Computed values

(100) SrNiSi3 surface [No. 107], film thickness 10.4 Å | PBEsol | work function: 3.77 eV
(101) Hf4NiAl surface [No. 124], film thickness 8.1 Å | LDA | work function: 3.54 eV
Ni2Sn3, (0001)-oriented slab, ≈11 Å thick, Ni → Pd substitution at the outermost Ni sites | HSE12 | work function: 4.02 eV
(100) SrMnNiGe2 surface [No. 119], film thickness 6.2 Å | r2SCAN (remark: doubtful) | work function: 3.55 eV
(010) WSi3C4 surface [No. 8], film thickness 7.7 Å | SG4 | work function: 4.57 eV
(100) Al4Si surface [No. 87], film thickness 12.5 Å | r2SCAN | work function: 4.20 eV
(0001) Pu2TaRh9 surface [No. 164], film thickness 20.4 Å | r²SCAN+D3(BJ)-ATM | work function: 3.96 eV
CoPd, (10-10)-oriented slab, slab thickness ca. 9 Å, Miller indices {211} in the underlying cubic lattice, Cu substitution at the outermost Pd positions | PBEsol | work function: 4.78 eV
(110) Sc2FePt surface [No. 123], film thickness 9.0 Å | PBEsol | work function: 3.61 eV
(010) ZrTiPt2Si2 surface [No. 26], film thickness 22.3 Å | v2-sregTM | work function: 3.91 eV
δ′-Ti2N [I41/amd], (101) surface, 11.2 Å film | HISS | work function: 2.69 eV
(11-20) Ni3Ag3Sn2 surface [No. 166], film thickness 4.3 Å | PBEsol | work function: 4.38 eV
(010) BaSbAs surface [No. 11], film thickness 4.3 Å | r2SCAN | work function: 3.85 eV
(110) V3Ru2 surface [No. 123], film thickness 4.2 Å | PBEsol | work function: 4.69 eV
(11-20) KSmS2 surface [No. 166], film thickness 4.1 Å | PBEsol+SOC | work function: 4.32 eV
La2AsSe [P4/mmm], (110) surface, 6.1 Å film | optB88-vdW | work function: 2.95 eV
Rh3Cu7 [C2/m], (110) surface, 14.1 Å film | HSEsol | work function: 4.73 eV
(110) MgYCu2 surface [No. 225], film thickness 4.6 Å | HSE06 | work function: 3.00 eV
RhNiCuGa [F-43m], (110) surface, 8.2 Å film | r2SCAN | work function: 4.89 eV
(010) Ru2AgCu3 surface [No. 38], film thickness 3.8 Å | PBEsol | work function: 4.50 eV
Sc2PTe2, Cl substituting for Te in a sheet, 12.5% Cl | SG4 | work function: 5.36 eV
(101) Zr4CuGa surface [No. 124], film thickness 6.1 Å | HSE06 | work function: 3.54 eV
(11-20) SrAu2AgZn2 surface [No. 164], film thickness 8.9 Å | PBEsol | work function: 3.86 eV
Ca5Ag4Zn, (101)-oriented slab, slab thickness ca. 7 Å, Miller indices {510} in the underlying cubic lattice, Li substitution at the outermost Ag positions | N12 (remark: doubtful: the run may have ended in a false, metastable or unconverged electronic or spin state) | work function: 2.70 eV
(10-10) MgYPd surface [No. 189], film thickness 6.4 Å | r2SCAN | work function: 3.14 eV
(100) MgLaRhGe2 surface [No. 119], film thickness 12.5 Å | r²SCAN+SOC | work function: 3.58 eV
(110) TiSe surface [No. 62], film thickness 9.0 Å | PBEsol | work function: 3.99 eV
(11-20) RuNi2Cu surface [No. 187], film thickness 3.8 Å | r2SCAN (remark: doubtful) | work function: 4.27 eV
V5GaAl2 [I4/mmm], (100) surface, 9.1 Å film | LDA | work function: 4.66 eV
(100) MoRuAl4 surface [No. 65], film thickness 9.0 Å | r2SCAN | work function: 4.41 eV
(11-20) YRhAl4Ge2 surface [No. 166], film thickness 10.2 Å | LDA | work function: 4.37 eV
(11-20) Mg3Pd surface [No. 194], film thickness 11.5 Å | LDA | work function: 3.99 eV